DFT results

tetragonal AlGaCu2Se4 (space group I-4), conduction electrons | HSE06+SOC | maximum S²σ/τ at room temperature 1.5 ×10¹⁰ W/(m K² s) | maximum S²σ/τ at 600 K 4.7 ×10¹⁰ W/(m K² s) | maximum S²σ/τ at 900 K 12 ×10¹⁰ W/(m K² s)
rhombohedral TmAl3B4O12 (space group R32), conduction electrons | hybrid DFT (HSE06) | maximum S²σ/τ at room temperature 12 ×10¹⁰ W/(m K² s) | maximum S²σ/τ at 600 K 20 ×10¹⁰ W/(m K² s) | maximum S²σ/τ at 900 K 21 ×10¹⁰ W/(m K² s)
cubic HfPdBa2O6 (space group Fm-3m), conduction electrons | HSE06+SOC | maximum S²σ/τ at room temperature 53 ×10¹⁰ W/(m K² s) | maximum S²σ/τ at 600 K 100 ×10¹⁰ W/(m K² s) | maximum S²σ/τ at 900 K 140 ×10¹⁰ W/(m K² s)
triclinic ZrCaGeO5 (space group P-1), positive charge carriers (holes) | HSE06+SOC | maximum S²σ/τ at room temperature 29 ×10¹⁰ W/(m K² s) | maximum S²σ/τ at 600 K 35 ×10¹⁰ W/(m K² s) | maximum S²σ/τ at 900 K 34 ×10¹⁰ W/(m K² s)
orthorhombic HgCu2GeSe2S2 (space group Fmm2), conduction electrons | r2SCAN+SOC (remark: The undoped crystal's own electrons and holes change the coefficient by 10 μV/K or more up to 10¹⁸ per cm³ at 600 K and up to 10¹⁹ at 900 K, and the second set's often at heavier doping and lower temperature too. Those values hang on the gap, and on giving electrons and holes the same relaxation time. r2SCAN usually makes a gap too narrow. HSE06 gives these bands a gap of 0.81 eV) | maximum S²σ/τ at room temperature 3.4 ×10¹⁰ W/(m K² s) | maximum S²σ/τ at 600 K 12 ×10¹⁰ W/(m K² s) | maximum S²σ/τ at 900 K 23 ×10¹⁰ W/(m K² s)
tetragonal SnBeSb2 (space group I-42d), positive charge carriers (holes) | HSE06+SOC | largest ratio of power factor to scattering time at 600 K with a thermopower of at least 100 μV/K in magnitude 14 ×10¹⁰ W/(m K² s) | largest ratio of power factor to scattering time at 900 K with a thermopower of at least 100 μV/K in magnitude 29 ×10¹⁰ W/(m K² s)
orthorhombic AgLaBaSe3 (space group Cmcm), conduction electrons | r2SCAN+SOC | maximum S²σ/τ at room temperature 4.1 ×10¹⁰ W/(m K² s) | maximum S²σ/τ at 600 K 12 ×10¹⁰ W/(m K² s) | maximum S²σ/τ at 900 K 20 ×10¹⁰ W/(m K² s)
monoclinic Sb2Te3 (space group C2/m), conduction electrons | HSE06+SOC | maximum S²σ/τ at room temperature 8.9 ×10¹⁰ W/(m K² s) | maximum S²σ/τ at 600 K 20 ×10¹⁰ W/(m K² s) | maximum S²σ/τ at 900 K 29 ×10¹⁰ W/(m K² s)
orthorhombic CsB3H8 (space group Cmcm), conduction electrons | HSE06+SOC | maximum S²σ/τ at room temperature 20 ×10¹⁰ W/(m K² s) | maximum S²σ/τ at 600 K 39 ×10¹⁰ W/(m K² s) | maximum S²σ/τ at 900 K 48 ×10¹⁰ W/(m K² s)
monoclinic Pd2BaSe4 (space group P21/m), conduction electrons | HSE06+SOC | maximum S²σ/τ at room temperature 3.9 ×10¹⁰ W/(m K² s) | maximum S²σ/τ at 600 K 10 ×10¹⁰ W/(m K² s) | maximum S²σ/τ at 900 K 17 ×10¹⁰ W/(m K² s)
orthorhombic AlInZnO4 (space group Cmcm), positive charge carriers (holes) | HSE06+SOC | largest ratio of power factor to scattering time at room temperature with a thermopower of at least 100 μV/K in magnitude 10 ×10¹⁰ W/(m K² s)
valentinite (Sb2O3), conduction electrons | HSE06+SOC | maximum S²σ/τ at room temperature 5.5 ×10¹⁰ W/(m K² s) | maximum S²σ/τ at 600 K 16 ×10¹⁰ W/(m K² s) | maximum S²σ/τ at 900 K 29 ×10¹⁰ W/(m K² s)